DFT results

r2SCAN predicts that Zn$_3$Ge$_3$N$_4$ (P2) has a total magnetic moment per atom of 0.0 μB per atom.

r²SCANh gives α-MgH$_2$ (P4$_2$/mnm) a total magnetic moment per atom of 0.0 μB per atom.

r²SCAN+rVV10 predicts that CuTiS2 (P63/mmc) (remark: the magnetic order is undecided) has a total magnetic moment per atom of 0.2 μB per atom.

r²SCAN+rVV10 gives LaBi$_2$ScO$_6$ (P1) a total magnetic moment per atom of 0.0 μB per atom.

r²SCAN+rVV10 gives ZnBe$_2$S$_3$ (I$\bar{4}$) a total magnetic moment per atom of 0.0 μB per atom.

HSE06 predicts that HfTi$_2$O$_5$ (P2$_1$/c) has a total magnetic moment per atom of 0.0 μB per atom.

r2SCAN gives NbCu4 (I-4) a total magnetic moment per atom of 0.0 μB per atom.

r2SCAN gives A15 Nb3Ga (Pm-3n) a total magnetic moment per atom of 0.0 μB per atom.